Compound & System & Theory & Remark & Bader charge on Ru in the ground state [e] & Final-state Bader charge of Ru, including the core-hole charge [e] \\
\hline
bare Ru(0001) surface & surface Ru atom (bonded to 9 Ru, and to Cl and Si of the adsorbate; level with the adsorbate-free surface's top heavy atom) beside reacted SiHCl3 (split into Cl2Si (on Ru), H (on Ru) and Cl (on Ru)), coverage 0.99 per nm² & r2SCAN on r2SCAN+rVV10 geometries & other products may be lower & 0.10 & -0.18 \\